DFT results

According to r2SCAN+rVV10, a neutral H interstitial in CaInGaF6 (space group P312) (27-atom cell, from the pure elements) has a defect formation enthalpy ΔHf of 1.42 eV. According to r2SCAN+D3(BJ)-ATM, an Al substitutional on Be (Al_Be) in As1 Be1 P1 Sn1 (space group Cc, no. 9) (substituted fraction x = 1/8) has a substitutional energy of 0.48 eV. According to LDA, Cu3 Ni13 (space group Amm2, no. 38) has an electronic DOS in a window of about ±0.4 eV centered on the Fermi energy of 1.495 states/eV per atom, a spin polarization near the Fermi level of -52.94 % and a largest local magnetic moment (spin contribution) of 0.560 μB. At the r2SCAN+D3(BJ) level, a sheet of NbSnSe4 (space group C2/m) (2 layers) shows an electronic DOS in a window of about ±0.2 eV centered on the Fermi energy of 0.431 states/eV per atom. According to LDA, a (101) slab of Cr1 W2 (space group I4/mmm, no. 139) (film thickness 11.6 Å) (remark: doubtful: it includes the strain energy of another functional's geometry) has a surface formation energy of 4.06 J/m². According to MS-PBEl, Mo substituting for Cu in CaCuO2 (space group P4/mmm) (1 in 8) (remark: doubtful: it includes the strain energy of another functional's geometry) has a substitutional energy of -0.94 eV. At the HISS level, SrMnF5 (space group C2/c) (remark: not the ground state) shows a computed E_gap (HOMO-LUMO) of 4.494 eV and a largest local magnetic moment (spin contribution) of 3.459 μB. At the PBEsol level, an Au substitutional on Mg (Au_Mg) (site 2 of 2) in Mg1 S1 (space group Pmmn, no. 59) (substituted fraction x = 1/24) shows a cell spin magnetic moment of 1 μB and a largest local magnetic moment (spin contribution) of 0.260 μB. According to HSE06, a neutral N interstitial in Ca2Ni3CuSi2 (space group P3m1) (32-atom cell, from the pure elements) (remark: doubtful: it includes the strain energy of another functional's geometry) has a defect formation enthalpy ΔHf of 0.12 eV. According to rVV10, WMo2VS8 (space group P-6m2) has an electronic DOS in a window of about ±0.4 eV centered on the Fermi energy of 0.149 states/eV per atom, a spin polarization near the Fermi level of -32.65 % and a largest local magnetic moment (spin contribution) of 0.765 μB. At the r2SCAN+rVV10 level, τ-Co23B6 shows an electronic DOS in a window of about ±0.4 eV centered on the Fermi energy of 0.908 states/eV per atom, a spin polarization near the Fermi level of -61.75 % and a largest local magnetic moment (spin contribution) of 2.230 μB. According to r2SCAN+rVV10+SOC, Pb substituting for Bi in Ba5Sn2Bi (space group Fmmm) (1 in 4) has an electronic DOS in a window of about ±0.4 eV centered on the Fermi energy of 0.459 states/eV per atom.